Simulation summary

[r²SCAN+rVV10] orthorhombic CdP2: net spin moment = 0.00 Bohr magnetons per atom
[DFT-r2SCAN] PrCrB4 in Pbam (remark: 4f moments left out): net spin moment = 0.00 Bohr magnetons per atom
[DFT-r2SCAN] Y3As2Te in I4/mmm: net spin moment = 0.00 Bohr magnetons per atom
[DFT-r2SCAN] Fe2Rh5Si in Pbam: net spin moment = 1.23 Bohr magnetons per atom
[DFT-r2SCAN] ZnInGaO4 in R3m: net spin moment = 0.00 Bohr magnetons per atom
[DFT-r2SCAN] Zr4GaC3 in P63/mmc: net spin moment = 0.00 Bohr magnetons per atom
[DFT-r2SCAN] Sr2ScGaO5 in Ima2: net spin moment = 0.00 Bohr magnetons per atom
[r²SCAN+rVV10] La2ZnSb4 in P-4m2: net spin moment = 0.00 Bohr magnetons per atom
[r²SCAN+U] tetragonal Sr2NiWO6: net spin moment = 0.00 Bohr magnetons per atom
[DFT-r2SCAN] Sr3CdIrO6 in R-3c (remark: the magnetic order is undecided): net spin moment = 0.09 Bohr magnetons per atom
[r²SCAN+rVV10] SrAg2SiSe4 in I222: net spin moment = 0.00 Bohr magnetons per atom
[r²SCAN+rVV10] Li2SrGeTe4 in I-42m: net spin moment = 0.00 Bohr magnetons per atom
[DFT-r2SCAN] Ca11Cd4In9 in Cmmm: net spin moment = 0.00 Bohr magnetons per atom
[r²SCAN+rVV10] ordered CuTe0.5S0.5 in P-4m2: net spin moment = 0.00 Bohr magnetons per atom
[r²SCAN+rVV10] LaBiSe3 in Cmcm: net spin moment = 0.00 Bohr magnetons per atom
[DFT-r2SCAN] SrRh3Si2 in Imma: net spin moment = 0.00 Bohr magnetons per atom
[DFT-HSE06] SrAgO2 in C2/m: net spin moment = 0.00 Bohr magnetons per atom
[DFT-r2SCAN] CaRhSi2 in Cmcm: net spin moment = 0.00 Bohr magnetons per atom
[DFT-r2SCAN] Ti6C2N in C2/m: net spin moment = 0.05 Bohr magnetons per atom
[DFT-r2SCAN] YMo2Fe5Co5 in P-1: net spin moment = 1.53 Bohr magnetons per atom
[DFT-HSE06] ordered CuGa0.5Al0.5Te2 in I-4: net spin moment = 0.00 Bohr magnetons per atom
[DFT-r2SCAN] Fe5Co4Ge in C2/m: net spin moment = 2.06 Bohr magnetons per atom
[DFT-r2SCAN] Ta5GeSi2 in I4/mcm: net spin moment = 0.00 Bohr magnetons per atom
[r²SCAN+rVV10] scheelite-type DyNbO4 (remark: 4f moments left out): net spin moment = 0.00 Bohr magnetons per atom